First-principles data

bare Cu(111), ordered monolayer of the carboxylic acid C5H10O2 (R-COOH → RCOO* + ½ H2, R = butyl), 4.55 molecules per nm², 1 per cell by optB88-vdW on rev-vdW-DF2 geometries (remark: not checked against measurements; noisy by about 0.05 eV) => work function of the bare surface 5.09 eV